First-principles data

According to r2SCAN+rVV10, K2ScHBr6 (space group P-1) has a hole mass mh at 9° off the b-axis of 1.5 m_0, a hole effective mass at 5° from the a axis of 7.2 m_0 and a hole effective mass at 5° from the normal to the ab plane of 30 m_0.